| formula | system | theory | Co–O bond distance (reacting bond, first reactant) [Å] | Mayer's bond order for the reacting cobalt-oxygen bond in the first-listed reactant | Co partial charge in the first reactant (Hirshfeld scheme) [e] | separation between the Si and Cl atoms of the second reactant's reacting bond [Å] | MBO of the reacting Si–Cl bond in reactant 2 | Hirshfeld charge of the silicon atom in the second reactant [e] |
|---|---|---|---|---|---|---|---|---|
| the gas-phase ligand exchange Co(acac)2 + SiCl4 → Co(acac)Cl + SiCl3OC(CH3)(CHC(CH3)(O)) | acac: acetylacetonate | ωB97X-D3(BJ) | 1.95 | 0.97 | 0.43 | 2.02 | 1.25 | 0.34 |